When atomic H coadsorbed with 9.8 preadsorbed F atoms per nm² on Ru(0001) (slab cell with a surface area of 1.02 nm²) is calculated with r²SCAN+rVV10//rev-vdW-DF2 (remark: the same calculation in rev-vdW-DF2 missed its lab check on clean surfaces), the formation energy relative to H2(g) is -0.50 eV and the change in adsorbate binding energy from the clean surface (positive = weakened, negative = strengthened) is 0.23 eV.